- Pt4Co, (10-11)-oriented film, slab thickness ca. 7 Å, Miller indices {733} in the underlying cubic lattice, Ir substitution at the outermost Pt positions: PBEsol mean nearest-neighbour (NN) spacing 2.563 Å, height difference Δz between the highest and lowest atoms 6.337 Å, substituent–host nearest-neighbor distance in the film 2.492 Å
- monoclinic CaSb2O4 (space group No. 12), two-dimensional (2D) nanosheet, 1L: r2SCAN+D3(BJ) mean nearest-neighbour (NN) spacing 2.008 Å, height difference Δz between the highest and lowest atoms 6.142 Å, cell parameter a 4.089 Å, lattice parameter b 5.972 Å
- trigonal In7Mg2 (space group No. 162), (0001) face, 7.3 Å thick film: r²SCAN mean nearest-neighbour (NN) spacing 3.266 Å, geometric slab thickness excluding atomic radii 5.240 Å, minimum nearest-neighbour distance 3.250 Å
- tetragonal Zn4FeZr5 (space group No. 123), (110) face, 9.2 Å thick film: r²SCAN mean nearest-neighbour (NN) spacing 2.797 Å, geometric slab thickness excluding atomic radii 7.219 Å, minimum nearest-neighbour distance 2.629 Å